CuAl(001) grown on Sr2ZnN2(001) | r2SCAN+rVV10 | closest atomic contact across the interface: 1.83 Å | interface dipole (ID): 3.08 eV
Ti5Si3–3C-SiC(110) interface | r2SCAN with HSE06 band edges (remark: this method failed its lab check) | Schottky barrier to the conduction band: 0.34 eV | Schottky barrier to the valence band: 1.88 eV [experiment: Ti5Si3 on SiC (α): Schottky barrier for electrons = 0.9 eV (n-type, polycrystalline silicide contact)]